clean ruthenium (0001) surface, ordered monolayer of the thiol C6H6S (R-SH → RS* + ½ H2, R = phenyl), surface density 3.17 molecules per nm², 1 in each cell
functional: rev-vdW-DF2
remark: this kind of calculation missed its lab check
coating thickness t (highest atom of the surface before coating to highest atom of the monolayer, H ignored): 3.8 Å

CH3NCH2 adsorbed on Mo/Si-terminated tetragonal MoSi2(110)
functional: RPBE//rev-vdW-DF2
remark: the same calculation in rev-vdW-DF2 missed its lab check
adsorption energy E<sub>ads</sub> (negative = bound): -1.02 eV
formation energy taking CH<sub>4</sub>(g), NH<sub>3</sub>(g) and H<sub>2</sub>(g) as reference states: 2.30 eV

the gas-phase reaction SiCl2F2 → SiClF2 + Cl
functional: rev-vdW-DF2//PBE0-D3(BJ)
enthalpy of reaction at 298 K: 458.6 kJ mol⁻¹

[SiH<sub>2</sub>(BH<sub>3</sub>)(SiH<sub>2</sub>OH)]⁻ + H<sub>2</sub>O → [SiH<sub>3</sub>(BH<sub>3</sub>)]⁻ + SiH<sub>2</sub>(OH)<sub>2</sub> (in water), 1 M undissociated species in pure water, implicit solvent only
functional: ωB97M-V/SMD//B3LYP-D4
remark: checked against only a few measurements
G(products) − G(reactants) at 25 °C: -113.9 kJ mol⁻¹
electronic reaction energy: -98.1 kJ mol⁻¹

gaseous MoOCl(NMe2)⁻, doublet, anion of: chloro(dimethylamido)oxomolybdenum
functional: r²SCAN-D4//ωB97X-D3(BJ)
electronic energy of the quartet relative to the doublet: 0.09 eV

non-crystalline In–Ga–Zn oxide with [In]:[Ga]:[Zn] = 1:2:1, Ga atom (neighbours O at 1.83, 1.87 and 1.91 Å; H at 1.53 Å; nearest metal Ga at 3.13 Å; 1.53 Å from the defect) at an O vacancy holding one H (charge -1; as H on metal; the missing O was bonded to 1 In, 2 Ga and 1 Zn; nearest metals Ga at 1.6 Å, In at 1.8 Å, Ga at 2.1 Å, Zn at 2.6 Å and Zn at 3.6 Å)
functional: HSE06 on r²SCAN geometries
remark: such values missed their lab check; a learned potential made the glass; metals trap two of the electrons, and in HSE06 such forms are almost never as stable as charge +1
⁷¹Ga C_Q: -29.5 MHz
EFG asymmetry parameter η: 0.20

pristine Cu<sub>2</sub>O(111), ordered monolayer of the carboxylic acid C11H5F17O2 (R-COOH → RCOO* + H*, R = 1H,1H,2H,2H-perfluorodecyl, H* on a surface anion)
functional: r²SCAN+rVV10 on rev-vdW-DF2 geometries
remark: not checked against measurements; a non-stoichiometric surface may be more stable; a small difference, which magnifies errors; at one density or more, protons moved, so the layer isn't quite the equation's product; at one density or more, includes a rearrangement of the surface; at one density or more, the reference surface relaxed to a lower form
differential reaction energy per molecule from 1.61 to 2.15 molecules/nm² (negative = favorable): -2.4 eV

gas-phase dissociative electron attachment e⁻ + AlH(vinyl) → Al(vinyl) + H⁻
functional: PBE0-D3(BJ)//ωB97X-D3(BJ)
remark: not checked against measurements
0 K thermochemical limit for the reaction: 1.42 eV

amorphous InGaZnO<sub>4</sub> quenched at 3 K/ps, O atom (bonded to 2 In and 1 Zn; to 2 In, 1 Ga and 1 Zn without the defect; 3.68 Å from the defect) at interstitial H (charge -1; as H on metal; nearest metals Zn at 1.7 Å, Ga at 1.8 Å, Ga at 3.0 Å, Zn at 3.3 Å and Ga at 3.3 Å)
functional: HSE06 on r²SCAN geometries
remark: such values missed their lab check; a learned potential made the glass; usually not the lowest form at this charge; includes a lasting rearrangement of the glass
¹⁷O quadrupolar coupling constant C_Q: 4.33 MHz

Zr in place of Ga at the 180° domain wall on (10-10) in wurtzite GaN, the zigzag inversion boundary IDB*, charge +1, one defect per 99 Å² of wall
functional: r²SCAN+rVV10
shortest bond length of Zr at its most favorable position at the domain wall: 2.04 Å
Zr Bader charge at the energetically favoured wall site: 2.32 e
shortest bond length of Zr in the energetically favored domain: 2.05 Å
Bader charge on Zr in the energetically favoured domain: 2.31 e

gaseous Bi(NMe2)3, name: tris(dimethylamido)bismuth
functional: ωB97X-D3(BJ)
zero-point vibrational energy (ZPVE): 6.697 eV

reaction Rh(CH<sub>2</sub>CHCH<sub>2</sub>)(CO)* → Rh(CH<sub>2</sub>CHCH<sub>2</sub>)* + CO* on Si-terminated MnP-type RhSi(011) (axes b < a < c)
functional: optB88-vdW//rev-vdW-DF2
remark: the same calculation in rev-vdW-DF2 missed its lab check; only an estimate, as no saddle converged
activation energy from the adsorbed reactant: 1.37 eV

SiMe3(NEt2) adsorbed on dried amorphous SiO2, with strained, exposed Si and 1.4 free OH per nm², 0.69 intact molecules per nm²
functional: r²SCAN+rVV10
remark: one small patch, and a learned potential made the glass; the surface is metastable, as it has a lower form
min. d(N–Si), adsorbate N to surface Si: 2.00 Å
largest change in Si-N bond length on adsorption: 0.142 Å
largest change in C-N bond length on adsorption: 0.068 Å
largest change in Si-C bond length on adsorption: -0.017 Å

surface reaction CHCHCHCC(ads) + O(ads) → CCHCHCC(ads) + OH(ads) on Mo(111)
functional: harmonic transition-state theory on rev-vdW-DF2
remark: this method missed its lab check on barriers
log10 of the forward reaction rate per site in s⁻¹ at unit coverages and 200 °C: 5.0
log10 of the forward reaction rate per site in s⁻¹ at unit coverages and 300 °C: 6.4
log10 of the forward reaction rate per site in s⁻¹ at unit coverages and 400 °C: 7.5
base-10 logarithm of the per-site reverse rate constant in s⁻¹ at 300 °C and unit coverages: 11.2

Si<sub>0.5</sub>Ge<sub>0.5</sub>(100)-2×1 with one H per dimer atom, post-replacement of 1.6 H/nm² with F, removal of one surface atom as SiF(g), 1.23 nm² supercell
functional: r²SCAN+rVV10
remark: not checked against measurements; an upper bound; one random arrangement of the alloy
energy cost of removal at the easiest site found, with any ligands abstracted from the surface: 5.71 eV

Si [#227], brittle cleavage on a (111) plane containing an interstitial hydrogen layer, H areal density 15.61 nm⁻², i.e. 2 per 2D primitive cell, uncharged cell, interlayer spacing 2.36 Å at the cut
functional: r²SCAN
remark: the guests by themselves already part the crystal
rigid-body separation energy E<sub>sep</sub> at a crack opening of 0.25 Å: 0.000 J/m2
rigid-body separation energy E<sub>sep</sub> at a crack opening of 0.45 Å: 0.000 J/m2
rigid-body separation energy E<sub>sep</sub> at a crack opening of 0.6 Å: 0.001 J/m2
rigid-body separation energy E<sub>sep</sub> at a crack opening of 0.65 Å: 0.001 J/m2
rigid-body separation energy E<sub>sep</sub> at a crack opening of 0.9 Å: 0.002 J/m2
rigid-body separation energy E<sub>sep</sub> at a crack opening of 1.4 Å: 0.003 J/m2

Y in place of Hf paired with a vacancy of O at the head-to-tail 90° domain wall on (011) in polar orthorhombic (Pca21) HfO2, a twin that exchanges b and c, by the operation (a,c,b), charge +1, defect at (0, 0, 0) and (0.25, -0.25, -0.25) of the non-polar parent's cell, 3-fold O site, one defect per 74 Å² of wall
functional: HSE06 on r²SCAN+rVV10 geometries
remark: not checked against measurements; the periodic cell distorts the wall's potential step; the wall slides freely from some places; uncorrected for its images' field, which can attract the wall
defect–domain-wall binding energy (positive = attractive): 0.657 eV

Au3Zn [Cmce], r2SCAN structure, axes c < b < a
functional: PBEsol + Boltzmann transport with a constant mean free path
remark: the same calculation in r2SCAN missed its lab check
295 K Hall concentration (unsigned, from the mean Hall coefficient): 1.36 ×10²² cm⁻³
carrier Hall mobility normalised to a mean free path of 1 nm at 295 K: 2.31 cm² V⁻¹ s⁻¹

CHNH<sub>2</sub> on Si-terminated HfSi(210) (b < c < a setting)
functional: rev-vdW-DF2
remark: this method missed its lab check
formation energy taking CH<sub>4</sub>(g), NH<sub>3</sub>(g) and H<sub>2</sub>(g) as reference states: 0.51 eV

reaction of HF<sub>2</sub>⁻ with Ge(GeH<sub>3</sub>)<sub>2</sub>(OH)-H (a germanium cluster model) in water that breaks the Ge–H bond, 3 additional explicit H₂O, etchant at 1 mol L⁻¹, associative reaction path
functional: r²SCAN-D4/SMD//B3LYP-D4
remark: this method missed its lab check; no saddle was found, so a constrained structure stands in for it
G(TS1) − G(separated reactants) for Ge–F formation at 25 °C: 58.3 kJ mol⁻¹

2H-WS<sub>2</sub> [#194], Pd<sub>i</sub>
functional: r²SCAN+rVV10
Bader charge on Pd for defect charge state q = 0: 0.17 e

TiSi<sub>2</sub> [#70], Mn<sub>Ti</sub>, element-rich limits at μ<sub>i</sub> = μ<sub>i</sub>(pure element) or where a vacancy formation energy reaches zero, other compounds neglected
functional: optB86b-vdW on r²SCAN geometries
remark: not checked against measurements
defect formation energy of dissolved Mn, Ti-rich chemical potentials, bulk Mn reference: 1.10 eV
defect formation energy of dissolved Mn, Si-rich chemical potentials, bulk Mn reference: -0.55 eV

SiF<sub>2</sub>CH<sub>3</sub>* → SiFCH<sub>3</sub>* + F* on the Si-terminated NiSi<sub>2</sub>(111) surface
functional: rev-vdW-DF2
stretched Si-F bond length in the TS geometry (bond breaking): 1.88 Å
TS imaginary mode frequency with a frozen slab (absolute value): 73 1/cm
transition-state net Bader charge of the adsorbate: -0.34 e
ZPVE correction to the forward barrier height: -0.03 eV

β-Si<sub>3</sub>N<sub>4</sub>, P<sub>Si</sub>, lowest-energy configuration for each charge state
functional: r²SCAN
remark: not checked against measurements
algebraically smallest eigenvalue of P<sub>ij</sub>, the elastic dipole tensor, in the +1 charge state with E<sub>F</sub> at the valence-band edge (positive if the crystal expands): -6.2 eV
intermediate principal component of the defect elastic dipole in charge state +1, Fermi energy at the valence-band maximum, positive for a defect that expands the host: -4.9 eV
largest principal value of the elastic dipole tensor in charge state +1 with the Fermi level at the VBM (positive for lattice expansion): -3.4 eV